| Formula | Space group | Theory | Remark | Bulk modulus B [GPa] |
|---|---|---|---|---|
| CsGdTe2 | No. 194 | MACE-MPA-0 (machine-learned potential) | - | 26 |
| Ba4Sb2S | No. 139 | PET-MAD-S 1.6 (machine-learned potential) | - | 31 |
| Sr2ZrTaO6 | Fm-3m | DFT (PBEsol) | - | 180 |
| Ag3AuIn5Sn3 | No. 8 | SevenNet-0 (machine-learned potential) | - | 47 |
| Mn3Ni2IrSi6 | No. 12 | SevenNet-0 (machine-learned potential) | - | 183 |
| Pd6AuAg | P4/mmm | DFT (PBEsol) | - | 189 |
| SrMgS2 | No. 59 | MACE-MPA-0 (machine-learned potential) | - | 52 |
| NbCo | Pnma | PET-OMat-S (machine-learned potential) | - | 193 |
| CrFe2Ru | No. 139 | MACE-MPA-0 (machine-learned potential) | - | 146 |
| Ru2RhAl4 | No. 166 | hybrid DFT (HSE06) | - | 177 |
| Ba4Co | No. 221 | DFT (r2SCAN) | - | 11 |
| Y2Mn3CoSi4 | No. 115 | SevenNet-l3i5 (machine-learned potential) | - | 131 |
| CSe2 | P42/mnm | optB86b-vdW | - | 6 |
| MgVI4 | No. 10 | BEEF-vdW | - | 14 |
| Mo2WRu4Co | No. 12 | PET-OMat-S (machine-learned potential) | - | 271 |
| ordered Cd0.8Hg0.2O | No. 12 | SevenNet-0 (machine-learned potential) | - | 130 |
| YPtAlGe | No. 63 | SevenNet-l3i5 (machine-learned potential) | doubtful: it relaxed to a cell whose proportions differ from the given one's by over 8% | 106 |
| YLuIn2O6 | No. 164 | MACE-MPA-0 (machine-learned potential) | - | 156 |
| Mn4CoRh7Al4 | No. 215 | SevenNet-0 (machine-learned potential) | - | 205 |
| CsSnSb | No. 186 | DFT (r2SCAN) | - | 23 |
| DyCu2Pb | No. 225 | MACE-MPA-0 (machine-learned potential) | - | 69 |
| ordered Zr0.5Ti0.5NiGe | No. 31 | SevenNet-0 (machine-learned potential) | - | 152 |
| Ce2MoO6 | I-42m | PET-OMat-S (machine-learned potential) | - | 90 |
| VZnCd2 | P4/mmm | MACE-MPA-0 (machine-learned potential) | - | 74 |